Calculated properties

compound & symmetry & case & theory & remark & result \\
\hline
monoclinic ZrO2 & P21/c & Ir on Zr's site, charge -2, spin 1/2, about C1 symmetry, nucleus: Zr with 7 O at 2.06 to 2.29 Å and 1 Ir at 2.83 Å, 2.83 Å from the atom with the most spin & DD-PBE0 on HSE06 geometries & not checked against measurements; this charge is never the stable one & e²qQ/h (⁹¹Zr) -18.5 MHz \\
amorphous oxide of In and Zn in the atomic ratio 1:2 & - & O atom (bonded to 3 In and 1 Zn; 2.26 Å from the defect) at interstitial H (charge +1; as a hydroxyl; nearest metals In at 2.5 Å, In at 2.5 Å, In at 2.6 Å, In at 2.7 Å and In at 3.5 Å) & r²SCAN & such values missed their lab check; a learned potential made the glass; includes a lasting rearrangement of the glass & nuclear quadrupole coupling constant C_Q of ¹⁷O -2.51 MHz; quadrupolar asymmetry 0.44 \\
single O atom inserted into amorphous Ti$_{47}$N$_{33}$O$_{20}$ & - & in one cell, at the highest saddle of the easiest endless path, with nearby atoms Ti 1.93, Ti 2.00, Ti 2.08, Ti 2.15 Å away, without zero-point energy & RPBE on rescaled r²SCAN geometries & not checked against measurements; the glass itself settled at a site, which makes this unsure; a most stable site has a host atom moved to another place, and a lower one may have been missed; an unconverged hop may be higher; exchange with the host's own atoms wasn't searched, and may be easier; for H in metallic glasses such barriers are mostly above the measured ones; a learned potential made the glass & E$_a$,diff 3.08 eV \\
wet-etch step in which HF and H$_3$O⁺ in water jointly break the In-N bond of the InN cluster model InF$_2$(H$_2$O)-NHIn(OH)$_2$(H$_2$O) & - & 3 further explicit waters, etchant at 1 mol/L, its parts already together, a path on which the metal first binds the new group & ωB97M-V/C-PCM//B3LYP-D4 & this method missed its lab check; includes the metal's uptake of water; the metal may hold too few waters; forms with a further bridge, which can be much lower, were left out & G(reactant complex) − G(separated reactants) at 25 °C -141.8 kJ mol⁻¹; Gibbs free energy of the first transition state (In-F bond formation) relative to the separated reactants at 25 °C -117.9 kJ mol⁻¹; ΔG(separated reactants → intermediate) at 25 °C, with the bond still intact and a new ligand other than water on the metal -163.3 kJ mol⁻¹; ΔG‡ of TS2 (In–N scission with 2 H transfers, 25 °C) measured from the separated reactants -75.3 kJ mol⁻¹; G$_{rel}$ of the product complex (25 °C, reference: infinitely separated reactants) -186.8 kJ mol⁻¹ \\
clean Pd(111) & - & Mo atom (in Cl4Mo; bonded to 4 Cl, and to 4 Pd of the surface) of the adsorbed product of the step MoCl5 → MoCl4* + Cl*, coverage 0.95 per nm² & r²SCAN+rVV10 & may be in another magnetic state; the product may have lower forms & shortest Mo–Cl bond length 2.40 angstrom; Mo-Cl bond length (max) 2.43 angstrom; shortest Mo–Pd_surf bond distance 2.50 angstrom; longest Mo–Pd bond length to the surface 3.24 angstrom; height above the topmost non-hydrogen atom of the adsorbate-free surface 1.9 angstrom \\
fluorinated m-HfO$_2$($\bar{1}$11) (18.3 F/nm²) & - & one impact of a neutral 25 eV Ar atom, incident at 30° from the normal, on a line that passes 1.72 Å from F 1.0 Å above the top and 1.09 Å from Hf 0.5 Å below the top, slab at 0 K & RPBE on r²SCAN geometries & not checked against measurements; one trajectory, not a mean & E(relaxed slab) + E(departed species at rest) − E(initial slab) − E(free projectile) 1.26 eV \\
As dangling bond (backed by one As, one Ga and one In) with added OH near the interface of Al$_2$O$_3$ on As-terminated In$_{0.5}$Ga$_{0.5}$As(001) & - & 1.3 Å into the In0.5Ga0.5As from interface 2, the lower As-terminated (001) face of In0.5Ga0.5As against Al2O3 & HSE06 & one site in one model; shallow levels aren't counted; a lower structure may be missing; the passivant also bonds to other atoms; the passivant doesn't stay bonded at the defect; the defect moves or rebonds away from this site; its depth differs with its charge & stable charge state at the VBM of In$_{0.5}$Ga$_{0.5}$As 0.00 e; stable defect charge state at E$_F$ = E$_C$ of In$_{0.5}$Ga$_{0.5}$As -2 e \\
antipolar Pbca phase of Hf$_{0.5}$Zr$_{0.5}$O$_2$ & - & clamped to the polar phase's (011) plane at +3% biaxial strain, in its own lowest orientation, one quasi-random Hf16Zr16O64 cell & LDA & not checked against measurements & energy referenced to the polar Pca21 film -1.4 meV per formula unit \\
amorphous In-Ga-Zn oxide (In:Ga:Zn = 1:3:6) & - & O atom (bonded to 1 Ga and 3 Zn; 3.40 Å from the defect) at an O vacancy holding one H (charge -1; as H on metal; the missing O was bonded to 1 Ga and 2 Zn; nearest metals Ga at 1.8 Å, Zn at 1.9 Å, Zn at 2.5 Å, Ga at 2.9 Å and Zn at 3.4 Å) & HSE06 on r²SCAN geometries & such values missed their lab check; a learned potential made the glass; it may ionize in a larger cell; metals trap two of the electrons, and in HSE06 such forms are almost never as stable as charge +1 & nuclear quadrupole coupling constant C_Q of ¹⁷O 5.78 MHz \\
wurtzite GaN & P6$_3$mc & Ru$_{\mathrm{i}}$, charge 0, atom: Ga with 3 N at 1.89 to 2.16 Å and 1 Ru at 2.25 Å, 2.2 Å from the defect & HSE06 ΔSCF on r²SCAN geometries & such values missed their lab check, which had only other elements; the ground state's spin is unsure & Ga 2p core-level shift (CLS) referenced to the ideal bulk crystal -0.16 eV \\
the third transition state in the aqueous cleavage of the Si-N bond of Si(CH3)(NH2)2-NHSiH3 (a cluster model of SiCN) by HF2⁻ with NH4⁺ & - & 3 further explicit waters, etchant at 1 mol/L, its parts already together, associative path; at this point: Si-F forms & ωB97M-V/SMD//B3LYP-D4 & - & Si-N Wiberg bond order (bond to the leaving group) 0.75; intrinsic atomic orbital (IAO) charge on the Si center 1.72 e; IAO charge on the leaving N -1.20 e; Si-F Wiberg bond order (forming bond) 0.09 \\
ZnInGaO4 & R3m & Ag on Zn's site, ordered model, charge +1, no free-carrier scattering, 1e20 defects/cm³, averaged over directions & PBEsol (partly with r²SCAN force constants) + T-matrix and Boltzmann transport & the same calculation in r2SCAN missed its lab check on dopants that give free carriers; the defect's scattering is probably a little low; the real, disordered material conducts heat much less well & κ$_{lat}$ at 300 K with the defect modeled as a pure force-constant perturbation 18.6 W/m-K \\
amorphous In-Ga-Zn oxide (In:Ga:Zn = 1:4:1) & - & O atom (bonded to 1 In, 1 Ga and 1 Zn; 3.96 Å from the defect) at interstitial H (charge +1; as a hydroxyl; nearest metals Ga at 2.4 Å, Zn at 2.5 Å, In at 2.6 Å, In at 2.8 Å and Zn at 3.4 Å) & r²SCAN & such values missed their lab check; a learned potential made the glass & nuclear quadrupole coupling constant C_Q of ¹⁷O 5.56 MHz; quadrupolar asymmetry 0.31 \\
antimonselite (Sb$_2$Se$_3$) & - & Ta$_{\mathrm{i}}$ & r²SCAN+rVV10 & this charge state isn't settled & QTAIM charge of the Ta atom with the defect in the +5 charge state 1.84 e; QTAIM charge of the Ta atom with the defect in the -1 charge state 1.53 e \\
β-Ga2O3 & C2/m & Fe on Ga's site next to Ge on Ga's site, charge +1, spin 5/2, on the Ga site with 4 O at a mean 1.84 Å and the Ga site with 6 O at a mean 2.00 Å, about C1 symmetry, nucleus: O with 2 Ga at 1.84 to 1.95 Å and 1 Fe at 1.93 Å, 1.93 Å from the atom with the most spin & PBEsol on HSE06 geometries & - & ¹⁷O A$_{iso}$ -13.6 MHz; ¹⁷O dipolar hyperfine coupling T (A∥ = a$_{iso}$ + 2T) -2.31 MHz; nuclear quadrupole coupling constant of ¹⁷O 3.82 MHz; Voronoi atomic spin population ρ 0.201 electrons \\
amorphous Si3N4 with 4.3 NH2 and 4.3 NH per nm² & - & etch step (*N)2(*NH)SiF + HF(g) + HF(g) → (*N)(*NH)SiF2 + *NH + HF(g) (HF breaking the Si-N back bond (to *N), with a second HF as the proton's relay), at the Si that starts bonded to F at 1.61, N at 1.70, N at 1.78 and N at 1.82 Å, whose 1.78 Å bond breaks, 1.16 nm² cell & r²SCAN+rVV10 & its edge-sharing tetrahedra may be unusually reactive; one patch of a glass that a learned potential made; one site of one small amorphous model; the surface is metastable, as it has a lower form & vacuum-referenced energy of the slab's highest occupied state after reaction and desorption of any volatile product -4.82 eV; vacuum-referenced energy of the slab's lowest unoccupied state after reaction and desorption of any volatile product -0.87 eV; Δμ$_⊥$ per cell (outward positive, post-step minus pre-step surface, any gas product gone) -0.01 e Å \\